Calculated properties

compound  symmetry  system  method  calculated energy gap [eV]
Ge2HfN4  Pm  +3% (010) biaxial strain  HSE06@PBE  2.4
C3Ge2Si4Zr  P3m1  -  DFT-LDA  0.0